Calculations on cubic Cr2TiO8 (space group P213) with hybrid DFT (HSE06) yield a theoretical direct gap E_g^dir of 3.27 eV.
Calculations on cubic CsAg (space group Fm-3m) with hybrid DFT (HSE06) yield a theoretical direct gap E_g^dir of 1.24 eV and a theoretical band-gap energy (incl. SOC) of 1.24 eV.
Calculations on trigonal WMo2Se2S12 (space group P312) with HSE06+D3 yield a theoretical direct gap E_g^dir of 2.31 eV, a theoretical band-gap energy (incl. SOC) of 2.21 eV, a calculated density of 3.89 g/cm^3 and a signed distance to the hull of all other phases (positive above) of 60 meV/atom.
Calculations on orthorhombic BaHo2Te4 (space group Pnma) with hybrid DFT (HSE06) (remark: 4f levels left out) yield a theoretical direct gap E_g^dir of 1.34 eV and a theoretical band-gap energy (incl. SOC) of 1.11 eV.
Calculations on Ca3Cr2O8 (space group R-3c) with hybrid DFT (HSE06) yield a theoretical direct gap E_g^dir of 2.19 eV.
Calculations on trigonal BaLuHO2 (space group P31) with HSEsol yield a theoretical direct gap E_g^dir of 4.82 eV, a calculated density of 7.48 g/cm^3 and a signed distance to the hull of all other phases (positive above) of 38 meV/atom.
With hybrid DFT (HSE06), we obtain for BaTa6O16 (space group Amm2) a theoretical direct gap E_g^dir of 4.49 eV, a theoretical band-gap energy (incl. SOC) of 3.75 eV, a calculated density of 8.17 g/cm^3 and a signed distance to the hull of all other phases (positive above) of 7 meV/atom.
With DFT (r2SCAN), we obtain for monoclinic Li5AgO4 (space group C2/m) a theoretical direct gap E_g^dir of 1.87 eV.
Calculations on ScSbO4 (space group I41/a) with hybrid DFT (HSE06) yield a theoretical direct gap E_g^dir of 4.15 eV and a theoretical band-gap energy (incl. SOC) of 4.15 eV.
Calculations on monoclinic NbMo2O8F (space group P21/m) with HSE06+D3 yield a theoretical direct gap E_g^dir of 4.53 eV, a theoretical band-gap energy (incl. SOC) of 3.72 eV, a calculated density of 4.74 g/cm^3 and a signed distance to the hull of all other phases (positive above) of 65 meV/atom.
Calculations on orthorhombic Sr2InMoO5N (space group Cmc21) with hybrid DFT (HSE06) yield a theoretical direct gap E_g^dir of 3.16 eV and a theoretical band-gap energy (incl. SOC) of 3.16 eV.
With hybrid DFT (HSE06), we obtain for ZnMoN2 (space group R3m) a theoretical direct gap E_g^dir of 2.72 eV and a theoretical band-gap energy (incl. SOC) of 1.10 eV.
Calculations on monoclinic Be4PoSe3 (space group Pm) with hybrid DFT (HSE06) yield a theoretical direct gap E_g^dir of 2.01 eV and a theoretical band-gap energy (incl. SOC) of 1.66 eV.
With hybrid DFT (HSE06), we obtain for SrCa3N2F2 (space group R-3m) a theoretical direct gap E_g^dir of 2.74 eV, a theoretical band-gap energy (incl. SOC) of 2.72 eV, a calculated density of 3.45 g/cm^3 and a signed distance to the hull of all other phases (positive above) of 24 meV/atom.
With hybrid DFT (HSE06), we obtain for orthorhombic Mg2PdO4 (space group Imma) a theoretical direct gap E_g^dir of 2.55 eV.
Calculations on Si5O4N4 (space group Pmc21) with hybrid DFT (HSE06) yield a theoretical direct gap E_g^dir of 6.56 eV.